According to r2SCAN meta-GGA, Ni4PdPt (C2/m) has a largest atomic moment of 0.90 μB, a magnetisation of 0.62 T, a size of the spin polarisation at Fermi level of 77 % and a lead of parallel spins over the best other order of 60 meV per magnetic atom.
According to r2SCAN meta-GGA, Cs₃Li₂Mn₃Se₆ (F222) (remark: the magnetic order is undecided) has a largest atomic moment of 4.20 μB, a magnetisation of 0.41 T, a size of the spin polarisation at Fermi level of 100 % and a lead of parallel spins over the best other order of 1.1 meV per magnetic atom.
At the r2SCAN meta-GGA level, ScZrBi (I4/mmm) shows a largest atomic moment of 0.40 μB, a magnetisation of 0.00 T, a size of the spin polarisation at Fermi level of 0.0 % and a lead of parallel spins over the best other order of -3.4 meV per magnetic atom.
At the r2SCAN+U+rVV10 level, wurtzite CoO (P63mc) shows a largest atomic moment of 2.45 μB, a magnetisation of 0.00 T and a lead of parallel spins over the best other order of -59 meV per magnetic atom. Experimentally, CoO (rock salt, Fm-3m) has an ordered moment of 3.8 μB (for Co).
According to DFT (PBE), GaCr₄S₈ (F4̄3m) has a largest atomic moment of 2.23 μB, a magnetisation of 0.00 T, a size of the spin polarisation at Fermi level of 0.0 % and a lead of parallel spins over the best other order of -14 meV per magnetic atom.
According to r2SCAN+rVV10, RbCrTe (P4/nmm) has a largest atomic moment of 4.04 μB, a magnetisation of 0.00 T and a lead of parallel spins over the best other order of -270 meV per magnetic atom.
According to r2SCAN meta-GGA, UTaO₅ (Pma2) has a largest atomic moment of 0.86 μB, a magnetisation of 0.00 T and a lead of parallel spins over the best other order of -10 meV per magnetic atom.
According to DFT (PBE), HfTaVO6 (P42nm) has a largest atomic moment of 1.48 μB, a magnetisation of 0.22 T, a size of the spin polarisation at Fermi level of 100 % and a lead of parallel spins over the best other order of 5 meV per magnetic atom.